DFT results

When an O atom (bonded to 1 In, 1 Ga and 1 Zn; 3.69 Å from the defect) at interstitial H (charge +1; as a hydroxyl; nearest metals Zn at 2.2 Å, Ga at 2.3 Å, In at 2.4 Å, In at 2.6 Å and Zn at 2.7 Å) in amorphous InGaZnO4 is calculated with DFT-r2SCAN (remark: not checked against measurements; a learned potential made the glass; without the cell's charged background, about 0.2 eV higher per unit of positive charge; with the core hole its sign may differ), the initial-state O 1s binding-energy shift (relative to its element's mean in the defect-free film) is 0.24 eV and the initial-state O 1s binding-energy shift (relative to the same atom without the defect) is 0.20 eV.